## Hf1 Mn4 Zn1 in F-43m
r²SCAN results
formation energy: 0.0 eV/atom

## Sc5TiC4 in C2/m
r²SCAN results
formation energy: -0.6 eV/atom

## Ba2 H1 O10 Ru3 in P212121
r²SCAN results
formation energy: -1.7 eV/atom

## KTl2TaS4 in Pmn21
r2SCAN+rVV10 results
formation energy: -1.0 eV/atom

## B-β cesium tin iodide
r2SCAN+rVV10 results
formation energy: -1.1 eV/atom

## As1 La3 Se6 in Cmc21
r2SCAN+rVV10 results
formation energy: -1.7 eV/atom

## Fe1 Hf4 N2 in Cmcm
r²SCAN results
formation energy: -1.2 eV/atom

## C16H10ClNO2 in P-1
r2SCAN+rVV10 results
formation energy: -0.1 eV/atom

## Cd1 O12 Pu3 Rb2 in P-1
r2SCAN+U results
formation energy: -2.2 eV/atom

## K3SbTe3 in P213
r2SCAN+rVV10 results
formation energy: -0.9 eV/atom

## Fe1 Na1 O4 Ti1 in Pmc21
r2SCAN+U results
formation energy: -2.5 eV/atom

## Ir2 Ti1 Zn1 in Fm-3m
r²SCAN results
formation energy: -0.8 eV/atom